At the r²SCAN level, Zn5Al7 [P-3m1] shows an E_f of 0.02 eV/atom.
At the r2SCAN+U level, BaFe2(PO4)2 [P21/c, no. 14] shows a net spin moment of 0.00 Bohr magnetons per atom.
According to r2SCANh, BiGa28Al3O48 [P1, no. 1] has a ρ of 5.95 g/cm3 and an energy relative to competing phases of 29 meV per atom.
At the r²SCAN level, GdMgCu4 [F-43m, no. 216] shows a net spin moment of 0.00 Bohr magnetons per atom.
According to r²SCAN, NaRu2Ga2C [P4/mmm] has a volume per atom of 15.4 Å³ per atom.
At the r²SCAN level, a SrPdCd4(112) slab [Cmcm, no. 63] shows an E_vac − EF of 3.49 eV.
According to HSEsol, In7V8WO32 [C2/m, no. 12] (remark: the magnetic order is undecided) has a net spin moment of 0.06 Bohr magnetons per atom.
According to the study of a defect (r2SCAN, against HSE06's band edges, with one trapped carrier's self-interaction removed), a Si_i center in Bi7Ta3O18 [P1, no. 1] has an energy of formation of the defect with the Fermi energy at the gap centre, in the growth limit that favours it of 1.70 eV and an interstitial formation energy at mid-gap (elemental reference) of -3.56 eV.
According to r2SCAN+rVV10, a Mn7GeN2(001) slab [P4/mmm, no. 123] has a surface energy per unit area of 1.37 J/m².
According to DD-RSH-CAM with spin-orbit coupling, mercury indium sulfide thiospinel has a computed minimum direct energy gap less the fundamental gap with the dielectric-dependent range-separated hybrid DD-RSH-CAM of 0.22 eV.
At the r2SCAN+rVV10 level, antifluorite rubidium sulphide shows a modulus of elasticity in shear of 8 GPa and a tensile modulus of 20 GPa.
According to r2SCAN+rVV10, SrMgAg2 [P63/mmc, no. 194] has a modulus of elasticity in shear of 18 GPa and a tensile modulus of 47 GPa.
At the r2SCAN+U level, CrVO4-type TiPO4 [Cmcm] shows a modulus of elasticity in shear of 66 GPa and a tensile modulus of 165 GPa.
At the r²SCAN level, TiF [Fm-3m] shows an E_f of -1.50 eV/atom.
According to r2SCAN+D4, La4Ir2NCl [R-3m, no. 166] (no spin) has a volume per atom of 24.7 Å³ per atom.
At the r²SCAN level, Hg3(BO3)(PO4) [Pna21, no. 33] shows a r2SCAN-calculated ε_inf of 4.06.